First-principles data

[r2SCAN] NaLiTaNbO6 (R3, no. 146): mean electron mass = 1.39 m_e
[LDA] CdMnS2 (Cm): mean electron mass = 0.24 m_e
[AM05] BaPbTi2O6 (Pmm2), +1.5% biaxial strain in the (100) plane (remark: doubtful: it relaxed to a cell whose proportions differ from the given one's by over 8%): mean electron mass = 0.73 m_e
[TPSS] HfSi7C8 (Pm, no. 6): mean electron mass = 0.42 m_e
[r2SCAN+D3(BJ)] Sn2GeSiO8 (P2/m, no. 10): mean electron mass = 0.27 m_e
[LDA+U] HfTiO4 (R-3m): mean electron mass = 1.13 m_e
[rev-vdW-DF2] alpha-SnS (Pnma), +1% uniaxial strain along [001]: mean electron mass = 0.21 m_e; vs measured: unstrained SnS (Pnma): electron mass = 0.45 m_e (density-of-states, approximate)
[PBEsol] YSc2InN4 (Pmm2, no. 25), biaxial ε∥ = +2%, (001) plane: mean electron mass = 0.26 m_e
[LAK] Mg3Zn3S5Se (P3m1), -1.5% uniaxial strain along [11-20]: mean electron mass = 0.26 m_e
[PBE] MgGeZnO3 (P3m1, no. 156), fixed MgCdZnO3 cell: mean electron mass = 0.48 m_e
[PBEsol] Cs6OCl4 (R-3c, no. 167), +2% strain along [0001], no Poisson relaxation: mean electron mass = 0.39 m_e
[PBE] GaBiO4 (P3121, no. 152): mean electron mass = 0.39 m_e
[LDA] BaLi2Se2 (I4/mmm, no. 139): mean electron mass = 0.40 m_e
[PBE] Cs2RbCl3 (I4/mmm, no. 139): mean electron mass = 0.43 m_e
[PBEsol] Li2H6SeSO10 (P1, no. 1), biaxial ε∥ = -0.8%, (010) plane: mean electron mass = 0.89 m_e
[PBEsol] SnSiO4 (Imm2): mean electron mass = 0.73 m_e
[PBEsol] Hf3S4Se2, sheet, +0.75% biaxial strain in its plane (remark: doubtful): mean electron mass = 0.41 m_e
[PBEsol] yttrium tantalate (P21, no. 4), under +3.38% shear between [001] and [010]: mean electron mass = 1.40 m_e
[RPBE] cubic caesium antimonide, +1.2% uniaxial deformation along [110]: mean electron mass = 0.21 m_e
[r2SCAN] TiZr3O8 (I4/mmm, no. 139), fixed HfZr3O8 cell (remark: doubtful): mean electron mass = 2.01 m_e
[r2SCAN] HgZnS2 (P3m1, no. 156), at a pressure of 1 GPa: mean electron mass = 0.12 m_e
[r2SCAN+D3(BJ)-ATM] Ga2Al2PAs3 (P-4m2), -0.5% biaxial strain in the (001) plane: mean electron mass = 0.33 m_e
[revTPSS] Pb3HgSeTe3 (R3m): mean electron mass = 0.46 m_e
[PBEsol] mullite-type Bi2Al4O9: mean electron mass = 0.56 m_e